Computed values

According to r2SCAN+D3(BJ)-ATM, neutral O at an interstitial site in monoclinic BaSr<sub>2</sub>Zn [C2/m] (32 atoms/cell) has a density of states within about 0.4 eV of the Fermi level of 0.894 states/eV per atom. According to LDA, the (001) surface of KNaZnSe2 [C2/c] (10.8 Å film) (remark: doubtful: it includes the strain energy of another functional's geometry) has a surface energy of 0.42 J/m².